Simulation summary

r²SCAN+rVV10 gives O_N (6-fold site) in Ca₃N₃Nb (Cmcm) (on 1 of 12 sublattice sites) (remark: doubtful: the cell isn't fully relaxed) a total magnetization of the cell of 0.704 Bohr magnetons and a maximum local spin moment of 0.051 Bohr magnetons.

r²SCAN+rVV10 gives Oᵢ[0] in F₆InMnV (P312) (cell size N_atoms = 27) a total magnetization of the cell of 19 Bohr magnetons and a maximum local spin moment of 4.390 Bohr magnetons.

DD-r²SCANH predicts that Re_Si in Ni₂O₄Si (Fd3̄m) (on 1 of 8 sublattice sites) (remark: doubtful) has a total magnetization of the cell of 29 Bohr magnetons and a maximum local spin moment of 2.019 Bohr magnetons.

PBEsol+U predicts that Co_Ga in rock-salt GaN (Fm3̄m) (25% Co substitution) (remark: doubtful: the moment doesn't fit the electron count, so bands are partly filled on this k-mesh) has a total magnetization of the cell of 0.645 Bohr magnetons and a maximum local spin moment of 0.988 Bohr magnetons.

MS1 predicts that S_Cl (site 1 of 2) in ordered RbCl₀.₇₅Br₀.₂₅ (I4/mmm) (on 1 of 15 sublattice sites) has a total magnetization of the cell of 1 Bohr magnetons.

DFT-PBEsol gives P substituting for S in Cu2InBS4 (I-4) (1 in 20) (remark: doubtful: the moment doesn't fit the electron count, so bands are partly filled on this k-mesh) a total magnetization of the cell of 0.797 Bohr magnetons and a maximum local spin moment of 0.110 Bohr magnetons.

optB88-vdW gives Nb_Sn in LiNbO3-type O₃SnZn (R3c) (25% Nb substitution) (remark: doubtful: the moment doesn't fit the electron count, so bands are partly filled on this k-mesh) a total magnetization of the cell of 0.871 Bohr magnetons and a maximum local spin moment of 0.472 Bohr magnetons.

r²SCAN+rVV10 gives a neutral Ca vacancy in CaAl2S2Se2 (Cccm) (56-atom cell) (remark: doubtful) a total magnetization of the cell of 0.498 Bohr magnetons and a maximum local spin moment of 0.039 Bohr magnetons.